Task: estimate the AM05 result for TaCu3 [P4/mmm].
Answer: mean density of states in a window of roughly ±0.4 eV centred on EF 0.601 states/eV per atom

Q: What does r²SCAN give for a substitutional Si impurity at the C site in Hf4GaGeC2 [P-6m2] (1 of 8 replaced)?
A: The lattice parameter a is 3.337 Å, the c is 13.68 Å, the average distance from the dopant site to its 6 nearest neighbors is 2.450 Å and the relative change in volume per atom is 2.987 %.